Computed values

| Formula | Space group | Case | Functional | Surface energy γ [J/m²] |
|---|---|---|---|---|
| Au2Be (103) surface | I4/mmm | top layer Au, then Be | DFT (r2SCAN) | 1.04 |
| Li7Ge2 | Cmmm | (100) surface, ending in 2 Li over Li3Ge | DFT (r2SCAN) | 0.58 |
| Sb6O7(SO4)2 | Ccc2 | (100) surface, ending in O over O, S, SbO, O, O, O, Sb, Sb and O | DFT (r2SCAN) | 0.32 |
| Ba2ZrTiO6 | Fm-3m | (110) surface, ending in 2 O over Ba2ZrTiO2 | DFT (r2SCAN) | 1.51 |
| NaY3SiS7 | P63 | (10-10) surface, ending in half a plane of Na over S | DFT (r2SCAN) | 0.59 |
| NaBe4SbO7 | P63mc | (10-10) surface, ending in half a plane of O over NaBeSbO | DFT (r2SCAN) | 1.83 |
| Ag3In2(PO4)3 | C2/c | (010) surface, ending in half a plane of Ag4O4 over 2 O | DFT (r2SCAN) | 0.81 |
| Y2SiSe (001) surface | I4_1/amd | top layer Y2SiSe, then Y2SiSe | DFT (r2SCAN) | 0.75 |
| CaBiVO5 | Pbca | (010) surface, ending in Bi over O | DFT (r2SCAN) | 0.86 |
| DyCoC (101) surface | P4_2/mmc | top layer half a layer of Co, then Dy | DFT (r2SCAN) | 1.88 |
| ScNiSi (001) surface | Pnma | top layer Sc, then Si | DFT (r2SCAN) | 2.20 |
| cubic BAs | F-43m | (110) surface, ending in BAs over BAs | DFT (r2SCAN) | 1.60 |
| α-ThSi2-type LaGe2 | I41/amd | (001) surface, ending in Ge over La | DFT (r2SCAN) | 0.79 |
| YNiBC (101) surface | P4/nmm | top layer Y, then Ni | DFT (r2SCAN) | 2.42 |
| LiEuSb (001) surface | Pnma | top layer Eu, then Sb | r²SCAN+rVV10 | 0.90 |
| Fe3Al13 | R3c | (11-20) surface, ending in half a plane of Al over 2 Al | DFT (r2SCAN) | 1.51 |
| SnSe5 (100) surface | C2/m | top layer 2 Se, then SnSe | r²SCAN+rVV10 | 0.16 |
| TiVO4 (110) surface | C2/m | top layer O, then O and V | r²SCAN+U | 0.87 |
| TaMn2B4 (112) surface | Immm | top layer B, then MnB | DFT (r2SCAN) | 2.44 |
| Mg2Al2Se5 (0001) surface | P-3m1 | top layer Se, then Al | r²SCAN+rVV10 | 0.12 |
| W2CoB2 (001) surface | Immm | top layer half a layer of CoB2, then W | DFT (r2SCAN) | 3.79 |
| Ba2MgAl2As4 | C2/m | (20-1) surface, ending in half a plane of Mg over As | r²SCAN+rVV10 | 0.57 |
| LiCrSi2O6 (010) surface | P2_1/c | top layer half a layer of Li2O4, then CrSi2O2, O, O, O, O, CrSi2O2 and Li2O4 | r²SCAN+U | 1.70 |
| ErMoB4 | Pbam | (010) surface, ending in B over B and Er | DFT (r2SCAN) | 2.91 |
| ordered Hg0.5Cd0.5Te (100) surface | Pmn2_1 | top layer HgCdTe2, then HgCdTe2 | r²SCAN+rVV10 | 0.28 |
| Ta2Ru (103) surface | I4/mmm | top layer Ta2Ru, then Ta2Ru | DFT (r2SCAN) | 2.49 |
| Sr2Au4Ge3Si | P-4m2 | (001) surface, ending in half a plane of Au over Ge | DFT (r2SCAN) | 0.98 |
| CaPd2Si2 (101) surface | I4/mmm | top layer half a layer of Ca, then Pd | DFT (r2SCAN) | 1.24 |
| half-Heusler MgPdSb (110) surface | - | top layer MgPdSb, then MgPdSb | DFT (r2SCAN) | 0.96 |
| PuOsB4 (221) surface | Cmmm | top layer 2 B, then B | DFT (r2SCAN) | 2.31 |
| Cu2Sc2O5 | Pna21 | (100) surface, ending in O over Cu, Sc and O | DFT (r2SCAN) | 1.40 |
| RuPdAl2 (100) surface | P4/mmm | top layer half a layer of Al, then RuPd | DFT (r2SCAN) | 2.54 |